| Crystal | Space group | System | Method | Remark | Result |
|---|---|---|---|---|---|
| dissociation of adsorbed SiH₃SiH₂SiH₂ into adsorbed SiH₃SiH₂ and SiH₂ on the Si-terminated Mo₃Si(110) surface | - | - | harmonic transition-state theory on rev-vdW-DF2 | this method missed its lab check on barriers; an adsorbate has partly split; further bonds break past the saddle | log₁₀ of the forward rate constant kf (s⁻¹) at 200 °C 9.4; log₁₀ of the forward rate constant kf (s⁻¹) at 300 °C 9.8; log₁₀ of the forward rate constant kf (s⁻¹) at 400 °C 10.1; log10 of the reverse rate constant in s⁻¹ at 300 °C, per site at unit coverages 2.5 |
| wurtzite AlN | P63mc | As on Al's site, neutral, averaged over directions | r2SCAN + T-matrix and Boltzmann transport | this method missed its lab check | defect concentration for a 10% reduction in lattice thermal conductivity at room temperature 2.3e+18 cm⁻³; defect concentration for a 50% reduction in lattice thermal conductivity at room temperature 4.1e+19 cm⁻³ |
| gaseous Si(vinyl)Cl3 | - | name: trichloro(vinyl)silane | ωB97M-V without VV10//ωB97X-D3(BJ) | - | electric dipole moment 2.10 D |
| reactant complex of the gas-phase reaction Al(CH3CH(CH3)O)(CH3)2 + SiH(NH2)3 → AlH(CH3)2 + Si(NH2)3(OCH(CH3)2) | - | singlet; second reactant: a molecular model of a hydride on nitride; surface modeled: silicon nitride | ωB97X-D3(BJ) | - | r_Al–O (bond cleaved in the reaction) 1.76 Å; bond order (Mayer) of the Al–O bond broken on going from reactants to products 0.89; r_Si–H (bond cleaved in the reaction) 1.48 Å; bond order (Mayer) of the Si–H bond broken on going from reactants to products 0.97; r(Al–H) for the bond made in the reaction 3.27 Å; Mayer bond index of the Al-H bond that the reaction creates 0.00 |
| elementary step *HCl → *Cl + *H on Mo(110) | - | - | optB88-vdW//rev-vdW-DF2 | the same calculation in rev-vdW-DF2 missed its lab check; probably too high; no saddle, as the path falls straight to the products | energy of the highest point on the proposed path relative to the adsorbed reactant 0.15 eV; E_max of the proposed path vs. gas-phase reactant -0.23 eV |
| anatase TiO₂ | - | Pt_Ti, with the pure elements as reservoirs | HSE06 hybrid DFT | not converged with the cell's size; a hybrid suits this metal reservoir poorly; not checked against measurements | formation energy at the VBM for charge state +4 5.72 eV |
| isolated slab with 10 metal-atom layers built from bulk ferroelectric Pca21 Hf₀.₅Zr₀.₅O₂ in the (011) orientation | - | polar axis c, Hf and Zr in alternate planes, bare | r2SCAN on r2SCAN+rVV10 geometries | not checked against measurements; it may have no barrier to the lower form; only metastable | vacuum level on the side the polarization points toward minus that on the opposite side -2.46 eV |
| substitutional Br at the Ir site 4.4 Å below the Al/Ir-terminated IrAl(110) surface | - | - | rev-vdW-DF2 | this method missed its lab check on pure metals | formation energy of substitutional Br on the Ir site relative to HBr(g) − 1/2 H₂(g) and Ir(s) 5.81 eV |